Computed values

formula & space group & case & functional & remark & result \\
\hline
LuYIn6 & P4/mmm & - & LDA & doubtful & D(E) averaged from about 0.2 eV below to about 0.2 eV above EF 0.400 states/eV per atom \\
orthorhombic Ge5MgSe4Te2 & Pmm2 & - & PBEsol & - & D(E) averaged from about 0.4 eV below to about 0.4 eV above EF 0.342 states/eV per atom \\
tetragonal FeGe2 & P4/mmm & alternating spin-up and spin-down (001) planes & r2SCAN & - & magnetic moment 0.00 μB/atom \\
WTiTe4 & Cm & - & r2SCAN+rVV10 & - & volumetric mass density 7.979 g/cm^3; mean nearest-neighbour distance 2.733 Å; unit cell dimension a 14.36 Å; lattice parameter b 3.517 Å; c lattice constant 6.603 Å; conventional unit cell angle β 112.2 ° \\